formula	symmetry	method	result
NbRuBi	F-43m	HSEsol	volume 19.8 Å³/atom
Cs₁₆Ag₈Bi₇IrBr₄₈	I4/m	HSEsol	net moment 0.00 μB/atom